DFT results

## WMo3S6Te2 [Imm2], +1.5% biaxial strain in the (010) plane
r2SCAN+D3(BJ) results
hole conductivity effective mass (directional harmonic mean): 0.883 mₑ
E(ε) − E(0): 6.436 meV per atom
average in-plane normal stress (+ tensile, − compressive): 3.496 GPa

## NbGaPb2O6 [P4/mmm], biaxial ε_∥ = +0.5%, (100) plane
PBEsol results
hole conductivity effective mass (directional harmonic mean): 0.468 mₑ
E(ε) − E(0): 0.520 meV per atom
average in-plane normal stress (+ tensile, − compressive): 1.631 GPa

## NbLiO3 [C2/m], +1% uniaxial strain parallel to [010]
PBEsol results
hole conductivity effective mass (directional harmonic mean): 1.493 mₑ
E(ε) − E(0): 0.588 meV per atom
uniaxial stress (+ tensile, − compressive): 1.551 GPa

## MgTe [P63mc], at 4.5 gigapascals
PBE+D3(BJ) results
hole conductivity effective mass (directional harmonic mean): 0.459 mₑ

## CaSrHf2O6 [P4/mmm]
PBEsol results
remark: doubtful
hole conductivity effective mass (directional harmonic mean): 1.221 mₑ

## In2Ga2S3Se [Pm]
PBE results
remark: doubtful
hole conductivity effective mass (directional harmonic mean): 0.544 mₑ

## Si5GeN8 [Cc], +4.5% shear strain between [001] and [010]
PBEsol results
remark: doubtful
hole conductivity effective mass (directional harmonic mean): 1.373 mₑ

## Ti2Ba3O7 [Fmm2], biaxial ε_∥ = -1%, (001) plane
PBE results
remark: doubtful
hole conductivity effective mass (directional harmonic mean): 1.380 mₑ